## Cu Σ11(332) grain boundary with O at interstitial site 1 and S substituted at the tight site
r2SCAN meta-GGA results
ΔE_seg per defect: -0.5 eV
excess volume: 0.841 Å

## Mo Σ5(210) GB with one vacancy at its large-volume site and another at its small-volume site
LDA (VASP, on a learned potential's structure, relaxed ang: 4) results
ΔE_seg per defect: -2.87 eV
grain boundary excess energy: 2.139 J/m2

## Σ5(310) grain boundary in Cu (structure 2) with C at interstitial site 2
r2SCAN meta-GGA results
ΔE_seg per defect: -0.84 eV
grain boundary excess energy: 0.61 J/m2
excess volume: 0.606 Å

## O-decorated (11-22) grain boundary of Ru (interstitial site no. 1)
r²SCAN (our DFT code, on a learned potential's structure, mesh ang: 32) results
ΔE_seg per defect: -0.23 eV
grain boundary excess energy: 0.64 J/m2

## Σ19(331) grain boundary in Rh with substitutional F at the loose site
r²SCAN (our DFT code, on a learned potential's structure, grain ang: 16, mesh ang: 32, relaxed ang: 11) results
ΔE_seg per defect: -2.44 eV
grain boundary excess energy: -1.17 J/m2

## a Σ3(112) grain boundary in W with F in hole 1 and Si in hole 3 and S for its tight atom, in a 3-fold cell
HSE06 (our DFT code, on a learned potential's structure, mesh ang: 32) results
ΔE_seg per defect: -0.54 eV

## Σ13(510) GB in Cu (configuration 2) containing a monovacancy at the compressed site
r²SCAN (VASP, on a learned potential's structure, cutoff ev: 450, grain ang: 12.5, mesh ang: 32, relaxed ang: 9) results
ΔE_seg per defect: -1.40 eV
grain boundary excess energy: 0.962 J/m2

## Σ3(112) GB in Mo with S segregated to the large-volume substitutional site in a 2-fold supercell
r2SCAN meta-GGA results
ΔE_seg per defect: -1.05 eV
grain boundary excess energy: -0.0100 J/m2
excess volume: 0.588 Å
area-specific resistance (ASR): 1.129 fΩ m²

## a Σ11(113) grain boundary in Ir with Si for its tight atom
r²SCAN (our DFT code, on a learned potential's structure, grain ang: 16, mesh ang: 40, relaxed ang: 11) results
ΔE_seg per defect: -0.37 eV

## a Σ13(320) grain boundary in Mo, second form, with C in hole 1
r2SCAN meta-GGA results
ΔE_seg per defect: -2.30 eV
excess volume: 0.378 Å

## Mo Σ9(114) GB with O substituted at the compressed site
r2SCAN meta-GGA results
ΔE_seg per defect: -2.06 eV
grain boundary excess energy: 0.55 J/m2
excess volume: 0.610 Å
area-specific resistance (ASR): 1.054 fΩ m²

## C-decorated Co Σ9(114) grain boundary (GB variant 2, interstitial sites 1 and 3 both occupied)
PET-OMATPES (a learned potential) results
ΔE_seg per defect: -0.62 eV
grain boundary excess energy: 0.44 J/m2
excess volume: 0.359 Å

## a Σ27(115) grain boundary in Cu with O in hole 1
r2SCAN meta-GGA results
ΔE_seg per defect: -0.91 eV
grain boundary excess energy: -0.0800 J/m2
excess volume: 0.574 Å

## a Σ19(116) grain boundary in W with Cl for its roomy atom
r²SCAN (our DFT code, on a learned potential's structure, coarse mesh) results
ΔE_seg per defect: -3.11 eV

## a Σ19(331) grain boundary in Cu with S for its roomy atom, in a 2-fold cell
r²SCAN (VASP, on a learned potential's structure, cutoff ev: 450, mesh ang: 32) results
ΔE_seg per defect: -0.74 eV
grain boundary excess energy: 0.51 J/m2

## a Σ9(221) grain boundary in Cu with C in hole 1 and O for its roomy atom and S for its tight atom
r²SCAN (VASP, on a learned potential's structure, cutoff ev: 450, mesh ang: 32) results
ΔE_seg per defect: -0.69 eV
grain boundary excess energy: -0.85 J/m2